- gaseous CuEt⁺, doublet, cation of: ethylcopper: ωB97X-D3(BJ) Cu-C distance (center to ligand) 2.020 Å
- the gas-phase ligand exchange Cu(acac)2 + Zn(C2H5)2 → Cu(C2H5)(acac) + Zn(C2H5)(acac), acac: acetylacetonate: ωB97X-D3(BJ) Cu-C distance (new bond in the first product) 1.92 Å, Cu-C Mayer bond order (new bond in the first product) 0.99, Hirshfeld charge on the Cu in the first product 0.56 e, Zn-O distance (new bond in the second product) 1.95 Å, Zn-O Mayer bond order (new bond in the second product) 1.01, Hirshfeld charge on the Zn in the second product 0.51 e
- gaseous CuMe, name: methylcopper: ωB97X-D3(BJ) Cu-C distance 1.906 Å
- gaseous Cu(CO)3, name: tricarbonylcopper: ωB97X-D3(BJ) Cu-C distance (center to ligand) 1.863 Å, C-Cu-C angle 120 degrees
- gaseous CuCp(PF3), name: (cyclopentadienyl)(trifluorophosphine)copper: ωB97X-D3(BJ) Cu-C distance (center to ligand) 2.185 Å, Cu-P distance 2.073 Å, Cp-Cu-P angle 179 degrees
- gaseous CuCp(PH3), name: (cyclopentadienyl)(phosphine)copper: ωB97X-D3(BJ) Cu-C distance (center to ligand) 2.208 Å, Cu-P distance 2.129 Å, Cp-Cu-P angle 180 degrees
- gaseous CuCp(PMe3): PBE0-D3(BJ) Cu-C distance (centre to ligand) 2.195 Å, Cu-P distance (centre to ligand) 2.111 Å, intrinsic atomic orbital charge on the central Cu 0.69 e, Bader charge on the central Cu 0.34 e
- gaseous Cu(CO)⁺, singlet, cation of: carbonylcopper: ωB97X-D3(BJ) Cu-C distance 1.926 Å
- gaseous CuMe⁻, doublet, anion of: methylcopper: ωB97X-D3(BJ) Cu-C distance 1.968 Å